First-principles data

r²SCAN+rVV10 gives the band of the umbrella of CH3 bonded to Si (8 modes per cell) on α-cristobalite SiO2(101) with 4.9 Si-CH3 per nm² (1.6 nm² cell) (remark: such values missed their lab check in r2SCAN+rVV10) an intensity-weighted centroid of the harmonic frequencies of 1280 cm^-1 and a harmonic frequency ω of the deuterated analog (D for H) of 1026 cm^-1.